Formula	Symmetry	System	Functional	Remark	Result
bare (111)-oriented copper surface	-	C atom (bonded to 2 H, N and C; one of 4 alike) of intact adsorbed Zr(NEtMe)4, surface concentration Γ = 0.67 nm⁻²	PBEsol ΔSCF on r²SCAN+rVV10 geometries	its lab check passed, but had no case like this	core-level C 1s binding energy (from the Fermi level, calibrated to one measured line) 285.53 eV
β-gallium sesquioxide	-	substitutional strontium impurity at the gallium site, octahedral Ga site, -1 charge state, free-carrier scattering neglected, defect concentration 1×10²⁰ cm⁻³, directionally averaged	r²SCAN + T-matrix and Boltzmann transport	this method missed its lab check on dopants that give free carriers; the defect's scattering is probably a little low	lattice thermal conductivity at 300 K (free paths limited by boundaries to 20 nm) 5.18 W/(m K); lattice thermal conductivity at 300 K (free paths limited by boundaries to 100 nm) 7.78 W/(m K); lattice thermal conductivity at 300 K (free paths limited by boundaries to 1000 nm) 11.3 W/(m K)
sapphire (aluminum(III) oxide)	-	substitutional hafnium impurity at the aluminum site complexed with a substitutional silicon impurity at the aluminum site, charge -1, spin 1/2, about C3 symmetry, nucleus: Al with 6 O at 1.78 to 1.99 Å, 3.0 Å from the atom with the most spin, mean of 3 alike	HSE06	this charge is never the stable one; the isotropic part lacks core polarization	principal ²⁷Al hyperfine value (smallest in size) 8.37 MHz; principal ²⁷Al hyperfine value (middle in size) 8.76 MHz; principal ²⁷Al hyperfine value (largest in size) 10.6 MHz
the product complex of the gas-phase abstraction Ga(C2H5)3 + NH2 → Ga(CH3CH)(C2H5)2 + NH3	-	doublet	ωB97X-D3(BJ)	-	entropy at 298 K and 1 bar relative to the separated reactants -115.6 J/(mol K); Ga-N distance (additional bond between the two reactants) 2.20 Å; Ga-N Mayer bond order (additional bond between the two reactants) 0.36; total Hirshfeld charge on the first reactant's atoms -0.11 e; net spin population on the first reactant's atoms 0.98
amorphous multicomponent oxide with In, Ga and Zn cations in a mole ratio of 3:1:1	-	O atom (bonded to 2 In and 1 Ga; 4.00 Å from the defect) at an O vacancy holding one H (charge +1; as H on metal; the missing O was bonded to 3 In; nearest metals In at 2.0 Å, In at 2.1 Å, In at 2.3 Å, Zn at 2.8 Å and Ga at 3.3 Å)	HSE06 on r²SCAN geometries	such values missed their lab check; a learned potential made the glass; includes a lasting rearrangement of the glass	quadrupole coupling C_Q of ¹⁷O 5.48 MHz
amorphous In-Ga oxide (In:Ga = 2:1)	-	In atom (bonded to 6 O at 2.12 to 2.32 Å), defect-free, quenched sample 3	LAK on r²SCAN geometries	such values missed their lab check, which had only other elements; a learned potential made the glass	quadrupole coupling C_Q of ¹¹⁵In -226 MHz
O₂ on Ru(101̄5) with 2.4 Me-amd nm⁻² preadsorbed	-	1.69 nm² cell, Me-amd: N,N'-dimethylacetamidinate	rev-vdW-DF2	this method missed its lab check on clean surfaces; an adsorbed state may be short-lived; it may split as it lands	adsorption energy (negative if bound) -2.46 eV
gallium mononitride	No. 186	Cd replacing Ga at an edge-type threading dislocation with an a-type Burgers vector, Burgers vector 1/3⟨11-20⟩, line along [0001], glide plane (1-100), core structure: 8 ring, one defect per 10.4 Å of line	dielectric-dependent r²SCAN hybrid on r²SCAN geometries	the same calculation in r2SCAN missed its lab check in Si; the clean core has a lower form, which was corrected for	binding energy to the dislocation (positive if they attract, charge -1) 2.08 eV
niobium disilicide	No. 180	iron in an interstitial position	r2SCAN	-	Bader charge of Fe -1.46 e; magnetic moment of Fe 1.14 μB; relaxation volume 13.7 Å³; shortest Fe-Si distance 2.12 Å; shortest Fe-Nb distance 2.67 Å
CH₂CCH₂ adsorbed on Ir(111) already carrying 6.2 CH₃C adsorbates per square nanometre	-	A = 1.61 nm²	rev-vdW-DF2	this method missed its lab check on clean surfaces	adsorption energy (negative if bound) -1.76 eV
amorphous Ga-Zn mixed oxide with a molar Ga-to-Zn ratio of 1:1	-	O atom (bonded to 2 Ga and 1 Zn at 1.82 to 1.93 Å), pristine structure from quench run 4	r²SCAN with semicore states	such values missed their lab check; a learned potential made the glass	quadrupole coupling C_Q of ¹⁷O 5.67 MHz
tetragonal (P42/nmc) Hf0.5Zr0.5O2 with Tb on 12.5% of the cation sites and compensating vacancies on 3.12% of the O sites	-	stress-free, one quasi-random Hf14Zr14Tb4O62 cell	HSE06 on r²SCAN+rVV10 geometries	not checked against measurements; the tetragonal cell is distorted, and is tetragonal only on average; nearer to cubic than to tetragonal; 4f levels left out	highest filled level relative to the polar Pca21 phase's (aligned at the anions) -0.01 eV; lowest empty level relative to the polar Pca21 phase's (aligned at the anions) 0.29 eV
amorphous multicomponent oxide with In, Ga and Zn cations in a mole ratio of 5:1:3	-	In atom (bonded to 6 O; 3.84 Å from the defect) at an O vacancy (charge 0; the missing O was bonded to 3 In and 1 Zn; nearest metals Zn at 1.7 Å, In at 2.0 Å, In at 2.2 Å, In at 2.8 Å and Zn at 3.0 Å)	HSE06 on r²SCAN geometries	such values missed their lab check, which had only other elements; a learned potential made the glass; it may ionize in a larger cell	quadrupole coupling C_Q of ¹¹⁵In -207 MHz
the product complex of the gas-phase ligand exchange Rh(hfac)(CO)2 + SiH2Cl2 → RhCl(CO)2 + SiH2ClOC(CF3)(CHC(CF3)(O))	-	singlet; hfac: hexafluoroacetylacetonate	ωB97X-D3(BJ)	-	Si-O distance (bond that the reaction forms) 1.81 Å; Si-O Mayer bond order (bond that the reaction forms) 1.42
amorphous In-Zn mixed oxide with a molar In-to-Zn ratio of 1:2	-	In atom (bonded to 6 O at 2.11 to 2.40 Å), pristine structure from quench run 4	r²SCAN with semicore states	such values missed their lab check, which had only other elements; a learned potential made the glass	quadrupole coupling C_Q of ¹¹⁵In -199 MHz
InGaZnO₄ with an amorphous structure	-	O atom (bonded to 1 In and 2 Ga; 2.86 Å from the defect) at an O vacancy with one H 2.3 Å away (charge -1; as H on metal; the missing O was bonded to 1 In and 2 Ga; the metals nearest to the vacant site are Ga at 1.5 Å, Zn at 1.6 Å, Zn at 2.3 Å, Ga at 2.5 Å and Ga at 3.0 Å)	r2SCAN	not checked against measurements; a learned potential made the glass; metals trap two of the electrons, and in HSE06 such forms are almost never as stable as charge +1; without the cell's charged background, about 0.2 eV higher per unit of positive charge; with the core hole its sign may differ	initial-state O 1s binding-energy shift (relative to its element's mean in the defect-free film) 0.40 eV; initial-state O 1s binding-energy shift (relative to the same atom without the defect) -0.03 eV
GaAl3P4	P-43m	interstitial Cl, an ordered alloy	r2SCAN	-	Bader charge of the Cl atom (defect charge +1) -0.77 e; Bader charge of the Cl atom (defect charge -1) -1.01 e
hydroxylated hexagonal La₂O₃(0001) (10.0 OH nm⁻²)	-	reaction O-H* + O-AlEt2* → (O)2AlEt* + C2H6 (later ligand exchange; following O-H* + AlEt3 → O-AlEt2* + C2H6; the grafted Al is bonded to one O and one OH of the surface), surface supercell of 1.20 nm²	HSE06-D3(BJ)//r²SCAN+rVV10	not checked against measurements; may be largely strain; other bonds change too	reaction energy (to the separated products) -0.50 eV; reaction energy (to the adsorbed products, before desorption) -0.83 eV; desorption energy of the gaseous product 0.33 eV
the gas-phase dissociative electron attachment e⁻ + YCl3(PMe3) → YCl2(PMe3)⁻ (as loosely held pieces) + Cl	-	-	PBE0-D3(BJ)//ωB97X-D3(BJ)	not checked against measurements; a ground state's spin is unsure	thermochemical threshold energy at 0 K 5.18 eV
an O vacancy with added H near the interface of Si4O5N2 on Si(001)	-	1.5 Å into the amorphous Si4O5N2 from interface 1	r2SCAN	one site in one model; the passivant doesn't stay bonded at the defect; this method missed its lab check	N-H bond length (charge state +1) 1.035 Å; harmonic N-H stretch wavenumber (charge state +1) 3142 cm-1; anharmonic N-H stretch wavenumber (charge state +1) 2894 cm-1; harmonic N-D stretch wavenumber (charge state +1) 2296 cm-1; anharmonic N-D stretch wavenumber (charge state +1) 2165 cm-1
free-standing (110) slab of nonpolar orthorhombic (Pbcn) Hf₀.₅Zr₀.₅O₂ with 4 cation layers	-	indexing cell: 5.0 × 5.7 × 5.2 Å, cation order: alternating Hf/Zr planes, H₂O coverage: 3 per 39 Å² cell on each face	PBEsol on r²SCAN+rVV10 geometries	not checked against measurements; it may have no barrier to the lower form; only metastable	energy relative to the bulk monoclinic (P21/c) phase and free H2O at 0 K 38.6 meV per cation
a bilayer of BiTeBr (Br-Bi-Te from the bottom) on BiTeBr (Te-Bi-Br from the bottom) sliding from AbC AbC to AbC BcA stacking	-	sites lettered from the bottom, anions in capitals	optB86b-vdW	not checked against measurements	lattice constant (fixed at the lone layer's) 4.265 Å
aqueous [TaO(C₂H₃O₂)₂(OH)₂(H₂O)]⁻ ion	-	octahedral, singlet, ligand bound by 2 carboxyl O; ligand, in any protonation state: acetate	B3LYP-D4/C-PCM with 12 explicit outer waters	-	mean bond length from Ta to the ligand's carboxyl O 2.180 Å; mean bond length from Ta to oxo 1.788 Å; mean bond length from Ta to hydroxide 1.957 Å; mean bond length from Ta to water 2.197 Å; number of hydrogen bonds donated to the outer waters 2; number of hydrogen bonds accepted from the outer waters 7
clean AlN(101̄0) slab	-	C atom (bonded to 2 H, N and C; C-N 1.45 Å, C-C 1.53 Å; one of 3 alike) of intact adsorbed Hf(NEtMe)4, surface concentration Γ = 0.59 nm⁻²	PBEsol ΔSCF on r²SCAN+rVV10 geometries	its lab check passed, but had no case like this; partly dissociated, with a bond stretched by over 18%; at best metastable, as a reacted form is lower	core-level C 1s binding energy (from the vacuum level of the adsorbate-free surface, calibrated to one measured line) 291.01 eV
monoclinic zirconium(IV) oxide	-	substitutional selenium impurity at the oxygen site, oxygen site having 3 zirconium neighbours, mean distance 2.09 Å, excess of spin-up over spin-down worth 0 μB at charge +2 and 1 μB at charge +1, charge +2 relaxed to a metastable form	HSE06	it has rearranged away from the named sites; one charge is never the lowest (negative U)	transition level above valence band (+2/+1) 2.74 eV; transition level below conduction band (+2/+1) 2.55 eV
gaseous SbCl2(NEt2)	-	name: dichloro(diethylamido)antimony	G0W0@ωB97X-D3(BJ)//ωB97X-D3(BJ)	-	binding energy of occupied level 1 (counted from the highest, with levels of like energy grouped) 8.9 eV
bare W(110)	-	surface W atom (bonded to 10 W, and to O of the adsorbate; 0.1 Å above the adsorbate-free surface's top heavy atom; one of 3 alike) beside intact adsorbed CF3COOH, coverage 0.88 per nm²	r²SCAN on r²SCAN+rVV10 geometries	-	Bader charge of W (ground state) 0.23 e; Bader charge of W (with the core hole, counting its charge) -0.33 e
Si(100)-(2×1), with one Cl on each dimer atom	-	etch step (*Si)SiCl3 + Br(g) → *Si• + SiBrCl3(g) (Br• breaking the last Si-Si back bond; once the site has reacted with 2 Cl2), 1.18 nm² cell	rev-vdW-DF2//r²SCAN+rVV10	not checked against measurements; includes the strain of a crowded layer; without the halogen atom's spin-orbit coupling	adsorption energy before reaction (negative if bound) -0.36 eV; reaction energy (from the separated reactants to the separated products) -3.64 eV
aqueous-phase scission of the silicon–germanium bond in SiF₃-Ge(SiH₃)₃ (a molecular model for SiGe) by the F⁻ ion	-	with 3 extra explicit water molecules and 1 M etchant, via an associative route	ωB97M-V/SMD//B3LYP-D4	this method missed its lab check; no saddle was found, so a constrained structure stands in for it	electronic energy of the first transition state relative to the separated reactants (Si-F forms) -38.8 kJ/mol
additional Cl atom in a-TaC	-	averaged over structural models, ZPE neglected	RPBE on rescaled r²SCAN geometries	not checked against measurements; a site's energy may be too low, if the glass itself settled; a most stable site has a host atom moved to another place, and a lower one may have been missed; an unconverged hop may be higher; leaves out a cell with no converged saddle; for H in metallic glasses such barriers are mostly above the measured ones; a learned potential made the glass	activation energy of diffusion 3.74 eV
amorphous multicomponent oxide with In, Ga and Zn cations in a mole ratio of 1:2:1	-	In atom (with a share of the trapped electrons; neighbours O at 2.13, 2.16, 2.16 and 2.58 Å; nearest metal Zn at 2.59 Å; 2.55 Å from the defect) at an O vacancy holding one H (charge -1; as H on metal; the missing O was bonded to 1 In, 1 Ga and 1 Zn; nearest metals Ga at 1.8 Å, Zn at 2.1 Å, In at 2.6 Å, Zn at 3.0 Å and Ga at 3.2 Å)	r2SCAN	such values missed their lab check, which had only other elements; a learned potential made the glass; it may ionize in a larger cell; metals trap two of the electrons, and in HSE06 such forms are almost never as stable as charge +1	quadrupole coupling C_Q of ¹¹⁵In -290 MHz; field-gradient asymmetry η 0.31
net reaction CoH(PF₃)₄ (gas) + 2 SiH₃N(CH₃)₂ (gas) ⟶ CoSi₂ (solid) + 2 HN(CH₃)₂ (gas) + 4 PF₃ (gas) + 5/2 H₂ (gas)	-	-	rev-vdW-DF2	this method missed its lab check, putting depositions too far uphill	electronic reaction energy 0.84 eV; reaction free energy with each gas at 1 bar (200 °C) -3.01 eV; reaction free energy with each gas at 1 bar (300 °C) -3.76 eV; reaction free energy with each gas at 1 bar (400 °C) -4.51 eV